First-principles data

Co2TiCu2 (space group R-3m) by r2SCAN → magnetic moment 0.54 μB per atom
Ti$_2$Cu$_3$ (space group I4/mmm) by LDA → magnetic moment 0.00 μB per atom